DFT results

| formula | case | functional | Ir–C distance in the transition state, breaking bond [Å] | imaginary frequency of the transition state (magnitude, rigid slab) [cm^-1] | net Bader charge of the adsorbate at the transition state [e] | zero-point energy correction to the forward activation energy [eV] |
|---|---|---|---|---|---|---|
| reaction IrO(cod)* → IrO* + cod* on Ir(211) | cod: 1,5-cyclooctadiene | rev-vdW-DF2 | 2.61 | 41 | -0.42 | -0.01 |